PBEsol predicts that Al2 Co2 Ni2 Ta1 Ti1 (Cm) has a density of 8.489 g/cm³, a mean distance to the nearest neighbour of 2.498 Å, a lattice constant a of 7.353 Å, a lattice constant b of 7.242 Å, a lattice constant c of 8.400 Å and a β of the conventional cell of 115.0 °. r2SCAN+rVV10 gives B2 W<sub>0.5</sub>Mo<sub>0.5</sub> a density of states within about 0.4 eV of the Fermi level of 0.487 states/eV per atom. MGGAC gives a neutral Pd interstitial in ErPd3S4 (Pm-3n, #223) (supercell of 32 atoms) a density of states within about 0.4 eV of the Fermi level of 0.464 states/eV per atom, a spin polarisation near the Fermi level of -44.77 %, a net spin moment of the cell of 11.36 μB and a largest spin moment on one atom of 2.838 μB. HISS gives a (010)-oriented surface of As2 B5 P1 Sb2 (Imm2) (6.9 Å slab) an electron affinity of 4.4 eV. rVV10 gives Bi2 I2 S1 Se1 (Pm) a lowest optical phonon at the zone centre (negative if imaginary) of 38.68 cm⁻¹. PBEsol+D3(BJ) predicts that MgCd4S3TeSe (Pm) (remark: doubtful: it includes the strain energy of another functional's geometry) has an energy of mixing from MgCd4S3Se2 and MgCd4S3Te2 in the R3m structure of 0.318 meV/atom. r2SCAN predicts that Ru<sub>Sb</sub> in a sheet of Ag1 Ga2 S5 Sb1 (1 out of 4) has a largest spin moment on one atom of 0.122 μB. TM predicts that the (010) surface of CsI2Br (Pnma) (13.1 Å film) (remark: doubtful: it includes the strain energy of another functional's geometry) has a surface energy of 0.1 J/m². r2SCAN gives a (0001)-oriented surface of magnesium bismuthide (R-3c) (8.6 Å slab) an electron affinity of 3.3 eV. PBEsol predicts that neutral v<sub>Ru</sub> (next to 2 Co and 10 Ru) in Ru<sub>5</sub>Co intermetallic (R32) (24-atom supercell) has a mean outward shift of the defect site's first shell of neighbours of -0.024 Å and a largest shift of a host atom of 0.058 Å. r2SCAN gives W substituting for Hf in HfPdSi (Pnma) (6.25% W) a lattice constant a of 6.541 Å, a lattice constant b of 3.866 Å, a lattice constant c of 7.543 Å, a mean distance from the doped site to its 15 nearest neighbours of 2.996 Å and a change in volume per atom of -0.799 %. vdW-DF2 gives a (100)-oriented surface of NiCu<sub>2</sub>Al intermetallic (I4/mmm) (3.5 Å slab) a density of states within about 0.2 eV of the Fermi level of 0.589 states/eV per atom.